MACE-MPA-0 (machine-learned potential) gives Zr2NbBi(110) (P4/mmm) (t_film = 12.9 Å) a surface energy per unit area of 1.1 J m⁻².
AM05 gives TiNb2Ru3(11-20) (P-3m1) (t_film = 6.6 Å) (remark: doubtful: it includes the strain energy of another functional's geometry) a surface energy per unit area of 2.4 J m⁻².
r²SCAN predicts that LiSnAs(10-11) (R-3m) (t_film = 7.2 Å) (remark: doubtful: it includes the strain energy of another functional's geometry) has a surface energy per unit area of 0.4 J m⁻².
r²SCAN gives Sr2CdO3(10-10) (P-3m1) (t_film = 12.3 Å) a surface energy per unit area of 1.4 J m⁻².